Simulation summary

The Sn<sub>Se</sub><sup>0</sup> defect in stannite SnHgCu<sub>2</sub>Se<sub>4</sub> (32 atoms per supercell, pure elements as reference) was studied in PBE, where its defect formation energy equals 1.3 eV.
The (110) face of chalcopyrite-type LiPN<sub>2</sub> (9.7 Å thick) was studied in r2SCAN, where its theoretical band gap equals 3.3 eV.